DFT results

Task: estimate the MACE-MPA-0 (machine-learned potential) result for the point defect In_Sc (site 2 of 2) in monoclinic Sc₆SiSe₃S₂ (space group #12) (substitution level 1/18).
Answer: substitutional energy 3.16 eV